formula  system  theory  minimum bond length from adsorbed-species oxygen to surface ruthenium [angstrom]  d_C–H of the adsorbed species [angstrom]  d_C–O of the adsorbed species [angstrom]
CH3O adsorbed on Ru(0001) precovered with 0.6 cymene per nm²  1.59 nm² cell, cymene: p-cymene  rev-vdW-DF2  2.15  1.10  1.44